DFT results

Calculations on a surface Zn atom (bonded to O and 2 F, and to Cl of the adsorbate; 0.1 Å below the adsorbate-free surface's top heavy atom) beside reacted TaCl5 (split into Cl4Ta (on F, O and Zn) and Cl (on Zn)) on ZnO(10-10) (wurtzite), fluorinated, 11.9 F per square nanometre (adsorbed at a surface density of 0.75 × 10¹⁴ per cm²) with HSE06 ΔSCF on r2SCAN+rVV10 geometries (remark: its lab check passed, but had no case like this; the surface is metastable, as it has a lower form; other products may be lower) yield a core-level Zn 2p3/2 binding-energy shift (relative to the substrate's own line) of 1.22 eV.